According to r²SCAN, Co2Ni3Al2 [C2/m] has a DOS near E_F (about ±0.4 eV) of 0.689 states/eV per atom, a spin polarisation near the Fermi level of -45.82 % and a largest on-site spin moment of 1.739 Bohr magnetons.
According to SG4, Hf5Mo5Ge6 [P321] has a DOS near E_F (about ±0.4 eV) of 0.680 states/eV per atom.
At the r2SCAN+rVV10 level, a bismuth-for-zirconium substitution in ZrTi2N3 [P-3m1] (1 out of 8) shows a DOS near E_F (about ±0.4 eV) of 0.389 states/eV per atom.
At the HSE06 level, a tungsten-for-scandium substitution in ScZn2 [P-62m] (1 out of 9) shows a DOS near E_F (about ±0.4 eV) of 0.368 states/eV per atom.
According to vdW-DF2, BaSrAl4 [F-43m] has a DOS near E_F (about ±0.4 eV) of 0.543 states/eV per atom.
At the PBEsol level, a strontium-for-barium substitution in BaCu [R-3m] (1 out of 14) shows a DOS near E_F (about ±0.4 eV) of 0.757 states/eV per atom.
According to BEEF-vdW, Mg3AgZn8 [P3m1] has a DOS near E_F (about ±0.4 eV) of 0.266 states/eV per atom.
At the LDA level, the neutral aluminum vacancy in Mo2Al [P-3m1] (simulation box of 27 atoms) shows a DOS near E_F (about ±0.4 eV) of 0.540 states/eV per atom.
According to PBEsol, Ti19MnGe14 [P312] has a DOS near E_F (about ±0.4 eV) of 0.709 states/eV per atom, a spin polarisation near the Fermi level of 2.73 % and a largest on-site spin moment of 1.734 Bohr magnetons.
According to TASK, the neutral gold vacancy in TiFe4Au [F-43m] (simulation box of 24 atoms) (remark: doubtful) has a DOS near E_F (about ±0.4 eV) of 0.637 states/eV per atom, a spin polarisation near the Fermi level of -62.32 %, a total spin magnetic moment of the cell of 35.14 Bohr magnetons and a largest on-site spin moment of 2.673 Bohr magnetons.
At the HSE12s level, a cadmium-for-tantalum substitution (6-fold site) in Ta3B2 [P4/mbm] (1 out of 24) shows a DOS near E_F (about ±0.4 eV) of 0.253 states/eV per atom.
At the HISS level, a lithium-for-zinc substitution in Sr2ZnIn2 [C2/m] (1 out of 6) shows a DOS near E_F (about ±0.4 eV) of 0.553 states/eV per atom.
According to HSEsol, Hf2TiNi2 [C2/m] has a DOS near E_F (about ±0.4 eV) of 0.764 states/eV per atom.
At the r2SCAN-L level, CaAg2GeSi [I4mm] shows a DOS near E_F (about ±0.4 eV) of 0.315 states/eV per atom.
According to HISS, TiMo [Pmmn] has a DOS near E_F (about ±0.4 eV) of 0.658 states/eV per atom.
At the r²SCAN level, MgRhGa [P31m] shows a DOS near E_F (about ±0.4 eV) of 0.365 states/eV per atom.